| compound | space group | system | method | energy relative to the P3m1 order with 10% unlike pairs [meV/atom] |
|---|---|---|---|---|
| Ta2Nb3VN6 | P3m1 | P3m1 order with 5% unlike pairs | PET-OMat-S (machine-learned potential) | 1.365 |